DFT results

- RbZnBe3F9 (P-6c2), self-trapped hole: r2SCAN self-trapping energy EST 1.62 eV, level energy relative to the VBM (E − E_VBM) 3.43 eV, lattice deformation energy 1.81 eV, hopping energy barrier E_hop 0.59 eV